DFT results

BeSnN₂ in Pna2₁, orthorhombic, temperature: 300 / Boltzmann equation in r²SCAN / κ_l,avg at T = 300 K (r²SCAN) 20.2 W/m-K / minimum principal component of κ_ph(300 K) from the BTE at the r²SCAN level 17.42 W/m-K / highest-to-lowest directional ratio of lattice thermal conductivity κ_l at 300 K obtained by solving the BTE with r2SCAN force constants 1.25 / mean relative spectral width of the phonon modes at 300 K from Boltzmann transport theory at the r²SCAN level 0.56 % / proportion of κ_L due to wave-like phonon tunnelling at 300 K (Boltzmann equation, r2SCAN) 0.91 %
PbPtS in P2₁3, cubic, temperature: 300 / Boltzmann equation in r²SCAN / κ_l,avg at T = 300 K (r²SCAN) 8.12 W/m-K / minimum principal component of κ_ph(300 K) from the BTE at the r²SCAN level 8.12 W/m-K / highest-to-lowest directional ratio of lattice thermal conductivity κ_l at 300 K obtained by solving the BTE with r2SCAN force constants 1.00 / mean relative phonon linewidth at 300 K (r2SCAN) 0.4 % / proportion of κ_L due to wave-like phonon tunnelling at 300 K (Boltzmann equation, r2SCAN) 0.80 %
PdAsP in Cc, monoclinic, temperature: 300 / Boltzmann equation in r²SCAN / κ_l,avg at T = 300 K (r²SCAN) 29.8 W/m-K / minimum principal component of κ_ph(300 K) from the BTE at the r²SCAN level 16.85 W/m-K / highest-to-lowest directional ratio of lattice thermal conductivity κ_l at 300 K obtained by solving the BTE with r2SCAN force constants 2.27 / mean relative spectral width of the phonon modes at 300 K from Boltzmann transport theory at the r²SCAN level 0.40 % / proportion of κ_L due to wave-like phonon tunnelling at 300 K (Boltzmann equation, r2SCAN) 0.00 %
Al6WO12 in R-3, temperature: 300 / Boltzmann equation in r²SCAN / κ_l,avg at T = 300 K (r²SCAN) 14.9 W/m-K / minimum principal component of κ_ph(300 K) from the BTE at the r²SCAN level 14.83 W/m-K / highest-to-lowest directional ratio of lattice thermal conductivity κ_l at 300 K obtained by solving the BTE with r2SCAN force constants 1.01 / mean relative spectral width of the phonon modes at 300 K from Boltzmann transport theory at the r²SCAN level 0.83 % / proportion of κ_L due to wave-like phonon tunnelling at 300 K (Boltzmann equation, r2SCAN) 4.39 %
MgAlSiP₃ in C222₁, orthorhombic, temperature: 300 / Boltzmann equation in r²SCAN / κ_l,avg at T = 300 K (r²SCAN) 33.4 W/m-K / minimum principal component of κ_ph(300 K) from the BTE at the r²SCAN level 28.62 W/m-K / highest-to-lowest directional ratio of lattice thermal conductivity κ_l at 300 K obtained by solving the BTE with r2SCAN force constants 1.32 / mean relative spectral width of the phonon modes at 300 K from Boltzmann transport theory at the r²SCAN level 0.44 % / proportion of κ_L due to wave-like phonon tunnelling at 300 K (Boltzmann equation, r2SCAN) 0.65 %
Mg₂WMoN₄ in P6̄m2, hexagonal, temperature: 300 / Boltzmann equation in r²SCAN / κ_l,avg at T = 300 K (r²SCAN) 56.3 W/m-K / minimum principal component of κ_ph(300 K) from the BTE at the r²SCAN level 15.98 W/m-K / highest-to-lowest directional ratio of lattice thermal conductivity κ_l at 300 K obtained by solving the BTE with r2SCAN force constants 4.79 / mean relative spectral width of the phonon modes at 300 K from Boltzmann transport theory at the r²SCAN level 0.43 % / proportion of κ_L due to wave-like phonon tunnelling at 300 K (Boltzmann equation, r2SCAN) 0.21 %
Sr₃Ge₂O₇ in I4/mmm, tetragonal, temperature: 300 / Boltzmann equation in r²SCAN / κ_l,avg at T = 300 K (r²SCAN) 7.8 W/m-K / minimum principal component of κ_ph(300 K) from the BTE at the r²SCAN level 5.15 W/m-K / highest-to-lowest directional ratio of lattice thermal conductivity κ_l at 300 K obtained by solving the BTE with r2SCAN force constants 1.76 / mean relative spectral width of the phonon modes at 300 K from Boltzmann transport theory at the r²SCAN level 2.50 % / proportion of κ_L due to wave-like phonon tunnelling at 300 K (Boltzmann equation, r2SCAN) 7.00 %